Task: estimate the WC result for Sr2MgB2Se6 in C2/m.
Answer: formation energy -1.03 eV per atom